Simulation summary

Calculations on a largely disordered BaTa gate electrode on a-HfSiO₄ with r2SCAN with HSE06 band edges (remark: a learned potential made the glass; doubtful) yield a p-type Schottky barrier of 5.212 eV.

Calculations on a TaSi gate electrode on a-HfO₂ with r2SCAN with HSE06 band edges (remark: a learned potential made the glass; doubtful) yield a p-type Schottky barrier of 3.864 eV.

Calculations on Ga3Ti on amorphous Al2O3 with r2SCAN with HSE06 band edges (remark: a learned potential made the glass; doubtful) yield a p-type Schottky barrier of 4.264 eV.

Calculations on a Zr₃Ir gate electrode on a-HfO₂ with r2SCAN with HSE06 band edges (remark: a learned potential made the glass; doubtful) yield a p-type Schottky barrier of 4.353 eV.

Calculations on a GaN channel with an a-Sc₀.₆Sn₀.₄O₁.₇ dielectric with r2SCAN with hybrid band edges (remark: a learned potential made the glass) yield a valence band offset (hole barrier) of 1.148 eV.

With r2SCAN with HSE06 band edges, we obtain for a crystalline RuW gate electrode on a-ZrO₂, interfacial oxygen 7 nm⁻² (remark: a learned potential made the glass; doubtful) a p-type Schottky barrier of 3.117 eV.

Calculations on a GaN channel with an a-Hf₀.₆Be₀.₄O₁.₆ dielectric with r2SCAN with hybrid band edges (remark: a learned potential made the glass) yield a valence band offset (hole barrier) of 1.212 eV.

Calculations on a crystalline Hf₃NbC₄ gate electrode on a-ZrO₂ with r2SCAN with HSE06 band edges (remark: a learned potential made the glass; doubtful) yield a p-type Schottky barrier of 3.771 eV.

Calculations on a crystalline W₃YN₄ gate electrode on a-HfSiO₄, interfacial oxygen 2 nm⁻² with r2SCAN with HSE06 band edges (remark: a learned potential made the glass; doubtful) yield a p-type Schottky barrier of 3.538 eV.

Calculations on crystalline CuNi on amorphous HfSiO4 with 2 O/nm² between them with r2SCAN with HSE06 band edges (remark: a learned potential made the glass; doubtful) yield a p-type Schottky barrier of 3.504 eV.

With r2SCAN with HSE06 band edges, we obtain for a Si(111) channel with an epitaxial La₂O₃ dielectric (remark: this method failed its lab check) a valence band offset (hole barrier) of 1.81 eV and an IPE barrier Φ_e of 3.54 eV.

With r2SCAN with HSE06 band edges, we obtain for a crystalline W₃Ag gate electrode on a-HfO₂, interfacial oxygen 7 nm⁻² (remark: a learned potential made the glass; doubtful) a p-type Schottky barrier of 3.275 eV.

With r2SCAN with hybrid band edges, we obtain for a GaN channel with an a-Hf₀.₈Mg₀.₂O₁.₈ dielectric (remark: a learned potential made the glass) a valence band offset (hole barrier) of 1.065 eV.

With r2SCAN with HSE06 band edges, we obtain for a crystalline Ti₃HfC₄ gate electrode on a-HfO₂, interfacial oxygen 4.5 nm⁻² (remark: a learned potential made the glass; doubtful) a p-type Schottky barrier of 4.315 eV.

With r2SCAN with HSE06 band edges, we obtain for a crystalline Hf₃NbN₄ gate electrode on a-HfO₂, interfacial oxygen 7 nm⁻² (remark: a learned potential made the glass; doubtful) a p-type Schottky barrier of 3.342 eV.

Calculations on a 4H-SiC channel with an a-Y₀.₆B₀.₄O₁.₅ dielectric with r2SCAN with hybrid band edges (remark: a learned potential made the glass) yield a valence band offset (hole barrier) of 2.404 eV.

Calculations on crystalline W3HfC4 on amorphous HfO2 with 2 O/nm² between them with r2SCAN with HSE06 band edges (remark: a learned potential made the glass; doubtful) yield a p-type Schottky barrier of 3.055 eV.

Calculations on amorphous AlLaO3 on Si(001) with r2SCAN with dielectric-dependent hybrid r2SCAN band edges (remark: a learned potential made the glass; this method failed its lab check) yield a valence band offset (hole barrier) of 3.20 eV and an IPE barrier Φ_e of 3.06 eV. Measurements on the interface of Si with LaAlO3 (amorphous) find a valence band offset of 3.2 eV (Si's edge is the higher).

Calculations on a crystalline MoTiN₂ gate electrode on a-Al₂O₃, interfacial oxygen 4.5 nm⁻² with r2SCAN with HSE06 band edges (remark: a learned potential made the glass; doubtful) yield a p-type Schottky barrier of 2.65 eV.

Calculations on CuTa on amorphous HfO2 with r2SCAN with HSE06 band edges (remark: a learned potential made the glass; doubtful) yield a p-type Schottky barrier of 3.947 eV.

With r2SCAN with HSE06 band edges, we obtain for a Ru₃Ir gate electrode on a-SiO₂ (remark: a learned potential made the glass; doubtful) a p-type Schottky barrier of 4.815 eV.

Calculations on a Cd₃Al gate electrode on a-HfO₂ with r2SCAN with HSE06 band edges (remark: a learned potential made the glass; doubtful) yield a p-type Schottky barrier of 4.256 eV.

With r2SCAN with HSE06 band edges, we obtain for Cu3Al on amorphous SiO2 (remark: a learned potential made the glass; doubtful) a p-type Schottky barrier of 5.171 eV.

Calculations on a 4H-SiC channel with an a-Zr₀.₈Si₀.₂O₁.₇₁N₀.₁₉ dielectric with r2SCAN with hybrid band edges (remark: a learned potential made the glass) yield a valence band offset (hole barrier) of 1.66 eV.

Calculations on a Zr₃Lu gate electrode on a-Al₂O₃ with r2SCAN with HSE06 band edges (remark: a learned potential made the glass; doubtful) yield a p-type Schottky barrier of 4.662 eV.

Calculations on a Pt₃Hf gate electrode on a-HfO₂ with r2SCAN with HSE06 band edges (remark: a learned potential made the glass; doubtful) yield a p-type Schottky barrier of 3.359 eV.

With r2SCAN with HSE06 band edges, we obtain for a largely disordered ScTa gate electrode on a-Al₂O₃ (remark: a learned potential made the glass; doubtful) a p-type Schottky barrier of 4.973 eV.

With r2SCAN with hybrid band edges, we obtain for a 4H-SiC channel with an a-P₀.₇Ti₀.₃O₂.₃₅ dielectric (remark: a learned potential made the glass) a valence band offset (hole barrier) of 1.405 eV.

With r2SCAN with HSE06 band edges, we obtain for a largely disordered Ni₃Hf gate electrode on a-Al₂O₃ (remark: a learned potential made the glass; doubtful) a p-type Schottky barrier of 4.309 eV.

Calculations on the Mo(110)–monolayer BiOCl interface with r2SCAN+rVV10 with HSE06 band edges (remark: the sheet didn't stay whole; this method failed a lab check: a barrier's change between two contacts, against spectra) yield a p-type Schottky barrier of 3.678 eV.

With r2SCAN with HSE06 band edges, we obtain for a NiW gate electrode on a-HfO₂ (remark: a learned potential made the glass; doubtful) a p-type Schottky barrier of 3.767 eV.

With r2SCAN with hybrid band edges, we obtain for a 4H-SiC channel with an a-La₀.₉B₀.₁O₁.₅ dielectric (remark: a learned potential made the glass) a valence band offset (hole barrier) of 1.993 eV.